First-principles data

tetragonal (P42/nmc) HfO2:Mg with Mg at a cation-site fraction of 3.12% and compensating V_O at an O-site fraction of 1.56%, on a (001) polar-phase template at 0% epitaxial strain, in its own energetically favored orientation, one Hf31MgO63 quasirandom configuration / r²SCAN+rVV10 (remark: the tetragonal cell is distorted, and is tetragonal only on average) / effective coordination number of Mg: 4.8 / mean bond length of Mg: 2.067 Å / effective coordination number of Hf: 6.5 / mean bond length of Hf: 2.125 Å / effective coordination number of O: 3.3 / mean bond length of O: 2.126 Å
polar orthorhombic (Pca21) Hf0.5Zr0.5O2 with Mg on 3.12% of the cation sites and compensating vacancies on 1.56% of the O sites, (001) film at +3% biaxial strain, one quasi-random Zr16Hf15MgO63 cell / r²SCAN+rVV10 / effective coordination number of Mg: 5.0 / mean bond length of Mg: 2.082 Å / effective coordination number of Hf: 6.4 / mean bond length of Hf: 2.138 Å / effective coordination number of Zr: 6.4 / mean bond length of Zr: 2.154 Å
Mg-substituted Pbca ZrO2 (antipolar orthorhombic), Mg/(all cations) = 3.12%, compensating O vacancy site fraction = 1.56%, on a (001) polar-phase template at +2% epitaxial strain, in its own energetically favored orientation, one Zr31MgO63 quasirandom configuration / r²SCAN+rVV10 / effective coordination number of Mg: 5.7 / mean bond length of Mg: 2.152 Å / effective coordination number of Zr: 6.7 / mean bond length of Zr: 2.158 Å / effective coordination number of O: 3.4 / mean bond length of O: 2.156 Å